transition-state theory on r2SCAN+rVV10 (no better than guessing on published processes) run on bare Mo(110) vs. a-SiO2 (4.1 OH/nm²), initial uptake of (cyclopentadienyl)indium with no inhibitor, precursor at 10 Pa (remark: this method missed its lab check on sticking probabilities; first steps on ideal surfaces, not a film's selectivity; one patch of a glass that a learned potential made; the reference surface relaxed to a lower form; the slab has a lower form; this approach missed its lab check on selectivity; uptake on Mo(110) may be too high) finished: log10 of the uptake rate ratio of Mo(110) to SiO2 at 150 °C = 2.7, log10 of the uptake rate ratio of Mo(110) to SiO2 at 250 °C = 2.8, log10 of the uptake rate ratio of Mo(110) to SiO2 at 350 °C = 2.8